Computed values

compound	symmetry	method	result
La3Ag4Al2	C2/m, #12	r2SCAN meta-GGA	mean Bader charge (La) 1.42 e; mean Bader charge (Ag) -1.18 e; mean Bader charge (Al) 0.23 e
Y2AgIn8	P4/mmm, #123	r2SCAN meta-GGA	mean Bader charge (Y) 1.48 e; mean Bader charge (Ag) -0.53 e; mean Bader charge (In) -0.30 e
YRhSn	P-62m, #189	r2SCAN meta-GGA	mean Bader charge (Y) 1.67 e; mean Bader charge (Rh) -1.42 e; mean Bader charge (Sn) -0.25 e
Ti5Rh6Ge	P2/m, #10	r2SCAN meta-GGA	mean Bader charge (Ti) 1.40 e; mean Bader charge (Rh) -1.19 e; mean Bader charge (Ge) 0.15 e
Rb2UTaS6	R-3m	r²SCAN+rVV10	mean Bader charge (Rb) 0.85 e; mean Bader charge (U) 2.12 e; mean Bader charge (Ta) 2.23 e; mean Bader charge (S) -1.01 e
AlAsSe3	C2/m, #12	r²SCAN+rVV10	mean Bader charge (Al) 2.22 e; mean Bader charge (As) 0.50 e; mean Bader charge (Se) -0.91 e
Nb2Mo4Al3C3	C2/c, #15	r2SCAN meta-GGA	mean Bader charge (Nb) 1.15 e; mean Bader charge (Mo) 0.27 e; mean Bader charge (Al) 0.44 e; mean Bader charge (C) -1.56 e
BiPd2O4	I41/a, #88	r2SCAN meta-GGA	mean Bader charge (Bi) 2.07 e; mean Bader charge (Pd) 0.99 e; mean Bader charge (O) -1.01 e
Sb2Br9	P-3m1	r²SCAN+rVV10	mean Bader charge (Sb) 1.68 e; mean Bader charge (Br) -0.37 e
Eu2O3	C2/m	r2SCAN meta-GGA	mean Bader charge (Eu) 2.03 e; mean Bader charge (O) -1.35 e
NiZn2Al	Pmmn	r2SCAN meta-GGA	mean Bader charge (Ni) -0.99 e; mean Bader charge (Zn) -0.23 e; mean Bader charge (Al) 1.45 e
Rb2KNp2O7	P-1	r²SCAN+U	mean Bader charge (Rb) 0.86 e; mean Bader charge (K) 0.86 e; mean Bader charge (Np) 2.75 e; mean Bader charge (O) -1.15 e